Calculated properties

Q: What does r²SCAN give for WON (space group P21/c, #14)?
A: The formation energy per atom is -1.28 eV/atom.

Q: What does r²SCAN give for thallium strontium telluride (Tl4SrTe3) (space group I4/mcm, #140)?
A: The formation energy per atom is -0.78 eV/atom.